Calculated properties

compound & symmetry & method & remark & density of states N(E) averaged over approximately EF ± 0.4 eV [states/eV per atom] \\
\hline
B1 ScP & - & PW91 & doubtful & 0.134 \\
NbTa3 & Fm-3m & optB88-vdW & - & 1.356 \\